| compound | theory | free energy of grain boundary segregation [eV] | strongest segregation energy [eV] | misfit volume ΔV [Å³] |
|---|---|---|---|---|
| N in the Co matrix (T = 750 K) | r2SCAN | -0.748 | -1.147 | 6.264 |